trigonal ordered Hf₀.₅Ti₀.₅As₀.₅P₀.₅ (P3̄m1) was studied in HISS, where its N(E) within ~0.4 eV of EF equals 0.231 states/eV per atom. A Sb atom occupying a Te lattice site (site 3 of 3) in a sheet of HfZr₂Se₃Te₃ (1 out of 9) was studied in PBEsol, where its substitutional energy equals 1.41 eV. P substituting for Se in PtSSe (R-3m) (1 in 8) was studied in rVV10, where its N(E) within ~0.4 eV of EF equals 0.224 states/eV per atom. Within r2SCAN, a neutral native Ba interstitial in tetragonal Ba₂Au (I4/mmm) (27-atom supercell) is found to have a N(E) within ~0.4 eV of EF of 0.896 states/eV per atom. The (11-20) surface of BaOsFeO6 (P312) (7.6 Å film) was studied in r2SCAN, where its ⟨dNN⟩ equals 1.900 Å, its film thickness t from the outermost nuclear positions equals 8.110 Å and its shortest interatomic contact equals 1.660 Å. Within MACE-MPA-0 (machine-learned potential), tetragonal FeRh₄ZnSnPb (I4̄m2) is found to have a polycrystalline shear modulus in the Voigt-Reuss-Hill approximation of 33.19 GPa, a Hill-averaged Young's modulus of 93.10 GPa, a maximum phonon frequency at Γ (simulation cell) of 196.9 cm^-1, an enthalpy of mixing ΔH_mix from the P4/mmm end members FeRh₄ZnPb₂ and FeRh₄ZnSn₂ of 3.565 meV atom⁻¹, a Poisson's ratio from the Hill-averaged bulk and shear moduli of 0.403 and an aggregate compressional wave velocity VP of 4.247 km/s. Within r2SCAN, the (110) surface of Pt3Si (C2/m) (13.6 Å film) is found to have a surface energy of 1.50 J/m². The (100) surface of Ni7GaAs2 (I4/mmm) (5.4 Å film) was studied in r2SCAN+rVV10 (remark: doubtful: the cells may differ in a second way, such as a distortion that only some of them made, so their differences needn't come from the stated change), where its workfunction equals 4.61 eV. Within r2SCAN+rVV10, a P atom occupying a Te lattice site (site 1 of 3) in monoclinic Sn₅Te₆ (C2/m) (1 out of 18) is found to have a N(E) within ~0.4 eV of EF of 0.490 states/eV per atom. Within HSE06, the neutral H interstitial in monoclinic Zn₄HfSnO₈ (P2/m) (28-atom supercell) is found to have a theoretical largest Eg near the Fermi energy of 3.228 eV and a theoretical E_LUMO − E_HOMO of 0.000 eV. Within r2SCAN+rVV10, orthorhombic Hf₂Zn₂Ga (110) (Cmmm) (film 8.0 angstroms in thickness) is found to have a workfunction of 3.88 eV. Within rev-vdW-DF2, monoclinic Ti₃Ta₃Si₄ (C2) is found to have a N(E) within ~0.4 eV of EF of 0.383 states/eV per atom. A neutral vacancy on the Th sublattice (next to 3 N and 1 O) in trigonal Th₂NAsO (P3m1) (30-atom supercell) was studied in PBEsol (remark: doubtful), where its net magnetic moment of the simulation cell (spin only) equals 0.242 μB and its largest single-site spin moment (m_max) equals 0.025 μB. BaCrP2O7 (P-1) was studied in r2SCAN, where its theoretical band gap equals 1.85 eV. orthorhombic Cs₂CuMnI₃Cl₃ (Fmm2) was studied in r2SCAN+rVV10, where its net spin moment equals 0.40 μB/atom. Within PBEsol, a neutral vacancy on the P sublattice (site 3 of 4) in rhombohedral Al₇P₄As₂Sb (R3m) (vs. pure elements, 56 atoms/cell) is found to have a ΔEf of 3.59 eV. A neutral Zn vacancy in MgCd2ZnSe4 (P-42m) (32-atom cell, from the pure elements) was studied in PBEsol, where its ΔEf equals 3.62 eV. orthorhombic ordered W₀.₆Mo₀.₄ (010) (Fmmm) (film 6.7 angstroms in thickness) was studied in optB88-vdW (remark: doubtful: it includes the strain energy of another functional's geometry), where its surface energy equals 3.31 J/m². Within OFR2, monoclinic NbCr₂Se₆ (C2/m) is found to have a N(E) within ~0.4 eV of EF of 0.430 states/eV per atom, a spin polarization near EF of 47.14 % and a largest single-site spin moment (m_max) of 2.778 μB. Within r2SCAN, orthorhombic KNaPdS₂ (Cmc2₁) is found to have an E_f of -1.04 eV/atom. Within HISS, the (010) surface of BaScAuSe3 (P21/m) (6.1 Å film) is found to have a theoretical band gap of 2.15 eV. tetragonal Pd₆InSb (I4/mmm) was studied in PBEsol, where its N(E) within ~0.4 eV of EF equals 0.519 states/eV per atom and its maximum phonon frequency at Γ (simulation cell) equals 189.2 cm^-1. Within PBEsol, an Au atom occupying an As lattice site in tetragonal CdAs₂ (I4₁22) (1 out of 16) is found to have a substitutional energy of 1.22 eV. The neutral Cu interstitial in cubic InCr₄CoSe₈ (F4̄3m) (vs. pure elements, 28 atoms/cell) was studied in SevenNet-0 (machine-learned potential), where its ΔEf equals 0.69 eV. The (010) surface of Li2TlCl3 (Immm) (12.8 Å film) was studied in HISS, where its theoretical direct gap Eg,dir equals 4.941 eV. Within SevenNet-l3i5 (machine-learned potential), a Zn atom occupying a Li lattice site in monoclinic Li₂Ba₂ZrS₅ (C2/m) (1 out of 6) is found to have a substitutional energy of 1.11 eV. The (110) surface of MnCo4 (I4/m) (11.6 Å film) was studied in MEAM (force field), where its surface energy equals 1.99 J/m². cubic TaRuCoGa (110) (F4̄3m) (film 8.5 angstroms in thickness) was studied in HISS (remark: doubtful: it includes the strain energy of another functional's geometry), where its surface energy equals 2.63 J/m². monoclinic Mg₈PSe₇ (Cm) (long dopant–dopant distance) was studied in HSE06, where its theoretical largest Eg near the Fermi energy equals 1.753 eV, its theoretical E_LUMO − E_HOMO equals 1.384 eV, its net magnetic moment of the simulation cell (spin only) equals 2 μB, its largest single-site spin moment (m_max) equals 0.496 μB and its E_int of the pair (< 0 for attraction) equals -0.036 eV. Within HSE06, orthorhombic Y₂PtSi₃ (Fmmm) is found to have a N(E) within ~0.4 eV of EF of 0.297 states/eV per atom. Nb6Co2BiSb (Pm) was studied in HSE06, where its cell volume per atom equals 17.9 Å3/atom. Within LDA, tetragonal MgSc₂Al₉ (P4/mmm) is found to have a N(E) within ~0.4 eV of EF of 0.387 states/eV per atom.